Simulation summary

Li3TaSe2Te2 (Cm) by HSE06 (remark: doubtful: it includes the strain energy of another functional's geometry) => total-energy difference E − E(ordered Cmm2) -0.007 meV/atom